DFT results

r2SCAN+rVV10 predicts that C10H6AgNO2 (P-1, no. 2) has a valence-band separation Ev1 − Ev2 of 0.03 eV. r2SCAN+rVV10 predicts that RhPCl2 (P3m1, no. 156) has a valence-band separation Ev1 − Ev2 of 0.00 eV. r2SCAN gives BaRh4S8 (C2/m, no. 12) a valence-band separation Ev1 − Ev2 of 0.02 eV. r2SCAN predicts that TlNiPaS3 (Cmcm, no. 63) has a valence-band separation Ev1 − Ev2 of 0.00 eV. r2SCAN predicts that Sr3ZnTa2O9 (P-3m1, no. 164) has a valence-band separation Ev1 − Ev2 of 0.00 eV. r2SCAN predicts that Cs3TlTe2O8 (P-3m1, no. 164) has a valence-band separation Ev1 − Ev2 of 0.50 eV. r2SCAN+rVV10 predicts that KTlMgBr4 (P2_1/m, no. 11) has a valence-band separation Ev1 − Ev2 of 0.00 eV. r2SCAN+rVV10 predicts that C18H15ClN2 (P-1, no. 2) has a valence-band separation Ev1 − Ev2 of 0.02 eV. r2SCAN+rVV10 gives MgInSb (Pnma, no. 62) a valence-band separation Ev1 − Ev2 of 0.06 eV. r2SCAN predicts that Na7BiO6 (C2/m, no. 12) has a valence-band separation Ev1 − Ev2 of 0.01 eV. r2SCAN gives CsK2Au3 (P4/mmm, no. 123) a valence-band separation Ev1 − Ev2 of 1.27 eV. r2SCAN+rVV10 gives SnS2 (I-42d, no. 122) a valence-band separation Ev1 − Ev2 of 0.08 eV.